[HSE06] hexagonal CaPt2In (P63/mmc): near-Fermi-level density of states (DOS, window half-width ≈ 0.4 eV) = 0.352 states/eV per atom
[r2SCAN+rVV10] trigonal Cu2FeAlO4 (P-3m1), (10-10) surface, 4.9 Å film: maximum spin magnetic moment on a single atom = 3.867 μ_B